Computed values

With HSEsol, we obtain for Cu2InScO4 (space group P-3m1) a calculated direct band gap of 2.784 eV.
With PBE+D3(BJ), we obtain for Tl2SbBi (space group P4/mmm, no. 123) (at 6 GPa) a lowest Γ-point phonon frequency excluding acoustic modes (imaginary reported as negative) of 41.52 cm^-1.
With GGA-PBEsol, we obtain for Ge3CO8 (space group C2, no. 5) (on the lattice of Si3CO8) a calculated band gap of 3.4 eV.
With GGA-PBE, we obtain for ZrTi3O8 (space group P-4m2) (-1.2% biaxial strain in the (001) plane) a strain component in the direction normal to (001) of 1.698 %.
Calculations on HfTiNbN3 (space group I4mm, no. 107) with PET-OMat-S (machine-learned potential) yield an average volume per atom of 11 Å³/atom.
With GGA-PBEsol, we obtain for AuFeTe2 (space group Cm, no. 8) (+4.5% uniaxial strain along [100]) a density of states within about 0.4 eV of the Fermi energy of 0.925 states/eV per atom, a largest single-site spin moment (m_max) of 2.754 μ_B, a strain energy of 4.318 meV atom⁻¹ and a longitudinal stress in uniaxial tension (+) or compression (−) of 1.109 GPa.
Calculations on rock-salt GeS (space group Fm-3m, no. 225) with GGA-PBEsol yield a crystal density of 4.591 g/cm^3, a mean NN distance of 2.665 Å, a cell length a of 5.330 Å and an average S-site bond length (6 nearest neighbors) of 2.665 Å. Measurements on GeS (amorphous) find a density of 3.31 g/cm³ (red-brown form, specific gravity).
With DFT-LDA, we obtain for SnZnO2 (space group P4/nmm, no. 129) a hole effective mass (harmonic mean over directions) of 0.528 m_e.